Computed values

Crystal, Symmetry, Functional, Remark, Formation energy [eV/atom]
Ti3GaC, Cmcm, DFT (r2SCAN), -, -0.79
Ba3AlO, Pm-3m, DFT (r2SCAN), -, -1.20
Rb2Pb2STe2, C2/m, vdW-DF3-opt2, -, -0.70
LaMnSi3, I4mm, hybrid DFT (HSE06), -, -0.10
TaNbAg3, Cmcm, DFT-PBEsol, -, 0.23
Sn6SeTe5, C2/m, DFT (r2SCAN), -, -0.28
ZrTiN2, P-6, WC, doubtful: it includes the strain energy of another functional's geometry, -1.75
La2PdCu, Amm2, MACE-MPA-0 (machine-learned potential), -, -0.50
ZrPt8, I4/mmm, DFT (LDA), doubtful: it includes the strain energy of another functional's geometry, -0.51
LiAgPb2I6, R3, DFT (r2SCAN), -, -0.91
Hf2CN4, P-3m1, DFT (r2SCAN), -, -1.39
MgCd2SSe2, P3m1, RPA@r²SCAN, -, -0.99
KGeSb, P3m1, DFT (r2SCAN), -, -0.33
InAl2NAs2, Imm2, LAK, doubtful: it includes the strain energy of another functional's geometry, -0.57
RhPt2, P-3m1, DFT (LDA), -, 0.00
InSnTe, R-3m, r²SCAN+rVV10, -, -0.28
SnGeSi6, Cm, DFT (LDA), -, 0.07
Rh4ZnGe2, P4/mmm, DFT (LDA), doubtful: it includes the strain energy of another functional's geometry, -0.49
In2Al4P5Sb, P3m1, DFT-PBEsol, -, -0.34
V5Mo2, R-3m, PET-OMat-S (machine-learned potential), -, -0.08
MgZrIrIn, F-43m, DFT (r2SCAN), -, -0.58
AgCs2GaF6, P-3m1, DFT-PBEsol, -, -2.41
CuCd2GaS4, I-4, hybrid DFT (HSE06), -, -0.75
Ga5Sb2As3, Cm, DFT (r2SCAN), -, -0.34
Li2CdSiSe2Te2, Fmm2, DFT-PBEsol, -, -0.62
YNiSi, P-6m2, SevenNet-l3i5 (machine-learned potential), doubtful: it relaxed to a cell whose proportions differ from the given one's by over 8%, -0.82
LiAgAl2Te4, I-4, DFT (r2SCAN), -, -0.65
Mg3Ti3In2, Amm2, DFT-PBEsol, -, -0.06
Ra2ZnSeO6, Fm-3m, DFT (r2SCAN), -, -1.80
CaMnCr4Se8, F-43m, DFT (r2SCAN), -, -1.01
NaCP, Cc, DFT (r2SCAN), -, 0.54
Rb2CsTeH, P4/mmm, DFT-PBEsol, -, -0.68